Computed values

DFT-r2SCAN gives Li<sub>8</sub>Cd<sub>4</sub>InSn<sub>2</sub>SbTe<sub>16</sub> [Pm, #6] a formation enthalpy of -0.65 eV per atom.
r2SCAN+rVV10 gives lanthanum monoxide [P-3m1, #164] a formation enthalpy of -3.03 eV per atom.
DFT-r2SCAN gives Li<sub>15</sub>MnO<sub>8</sub> [Pmm2, #25] a formation enthalpy of -1.77 eV per atom.
r2SCAN+rVV10 predicts that ZnAlSbTe [Pca2<sub>1</sub>, #29] has a formation enthalpy of -0.37 eV per atom.
HSEsol predicts that Be<sub>2</sub>B<sub>2</sub>O<sub>5</sub> [P2<sub>1</sub>, #4] has a formation enthalpy of -2.74 eV per atom.
DFT-r2SCAN predicts that Sc<sub>2</sub>OSe<sub>2</sub> [C2/m, #12] has a formation enthalpy of -2.56 eV per atom.
DFT-r2SCAN predicts that Sc<sub>3</sub>SiB<sub>6</sub> [P2/m, #10] has a formation enthalpy of -0.77 eV per atom.
DFT-r2SCAN gives NaGeN [P6<sub>3</sub>mc, #186] a formation enthalpy of -0.20 eV per atom.
DFT-r2SCAN predicts that Ta<sub>2</sub>AlB<sub>2</sub> [Pmmn, #59] has a formation enthalpy of -0.69 eV per atom.
DFT-r2SCAN predicts that Rb<sub>3</sub>Ag<sub>2</sub>H<sub>4</sub>I<sub>4</sub>F<sub>5</sub> [P-42m, #111] has a formation enthalpy of -1.56 eV per atom.
DFT-r2SCAN predicts that V<sub>3</sub>WC<sub>4</sub> [Pm-3m, #221] has a formation enthalpy of -0.36 eV per atom.
DFT-r2SCAN predicts that Zr<sub>8</sub>Pb<sub>3</sub>C<sub>7</sub> [R-3m, #166] has a formation enthalpy of -0.83 eV per atom.
DFT-r2SCAN predicts that six-layer hexagonal barium ruthenium trioxide has a formation enthalpy of -2.04 eV per atom.
HSEsol predicts that RhTaO<sub>4</sub> [P2/c, #13] has a formation enthalpy of -2.15 eV per atom.
rev-vdW-DF2 gives tellurantimony (diantimony tritelluride) a formation enthalpy of -0.12 eV per atom. In the lab, it shows a formation enthalpy of -56.5 kJ/mol (rhombohedral, 298 K).
DFT-r2SCAN predicts that KB<sub>3</sub>CN<sub>2</sub> [Cmcm, #63] has a formation enthalpy of -0.92 eV per atom.
DFT-r2SCAN gives CrZr<sub>15</sub>O<sub>6</sub>N<sub>18</sub> [R3, #146] (non-spin-polarized) a formation enthalpy of -2.09 eV per atom.
DFT-r2SCAN predicts that InAsO4 [Cmcm] has a formation enthalpy of -1.58 eV per atom. In experiments on InAsO4 (phase not stated), the formation enthalpy is -233.8 kcal/mol (298 K).
DFT-r2SCAN predicts that Re7NiSi8 [R3] has a formation enthalpy of -0.30 eV per atom.
DFT-r2SCAN gives ScTi<sub>9</sub>N<sub>9</sub> [P-1, #2] a formation enthalpy of -1.90 eV per atom.
DFT-r2SCAN gives Ra<sub>5</sub>Hf<sub>12</sub>N<sub>18</sub> [P-31m, #162] a formation enthalpy of -1.57 eV per atom.
DFT-r2SCAN predicts that Sr3SbBr3 [Pmma] has a formation enthalpy of -2.01 eV per atom.
DFT-r2SCAN gives PbZrO3 [Pbam] a formation enthalpy of -2.71 eV per atom.
r2SCAN+rVV10 gives Ba<sub>4</sub>Ir [I4<sub>1</sub>/amd, #141] a formation enthalpy of -0.15 eV per atom.